formula	system	functional	remark	energy change from the bare film (per H2O taken up, negative if favorable) [eV]
free-standing (111) slab of cubic (Fm-3m) ZrO₂ with 5 cation layers	double-sided H₂O adsorption, 4 per side per 45 Å² cell	LDA on r2SCAN+rVV10 geometries	the same calculation in r2SCAN+rVV10 missed its lab check; the film left that phase as it relaxed, and what it became depends on the search; the bare film was held to its symmetry	-1.445